Calculated properties

r2SCAN run on (11-20) MgPb₃S₄ surface (space group No. 166), slab thickness = 8.1 Å finished: conduction band minimum below the vacuum level = 2.96 eV
PBEsol run on Ag₅Ba₂LaS₆ (space group No. 12), substitutional Te on the S site (next to 5 Ag), 1 of 12 replaced (remark: doubtful: it relaxed to a cell whose proportions differ from the given one's by over 8%) finished: substitution energy = 0.65 eV
HSE06 run on B2 InRh finished: D(E) averaged from about 0.4 eV below to about 0.4 eV above E_F = 0.385 states/eV per atom
vdW-DF-cx run on AlB2-type BaGa₂ (space group No. 191) finished: D(E) averaged from about 0.2 eV below to about 0.2 eV above E_F = 0.630 states/eV per atom, mean Fermi speed = 3.181 10⁵ m/s